Calculated properties

PdClF2 (P1)
functional: r2SCAN shifted to the HSE06 gap
long-wavelength refractive index: 2.75
electronic part of the relative permittivity (εel): 7.57
optical constant n at 589 nm: 3.69
optical anisotropy Δn in the long-wavelength limit: 0.514
589 nm birefringence: 1.561
direct absorption onset at α = 1 μm⁻¹: 1.65 eV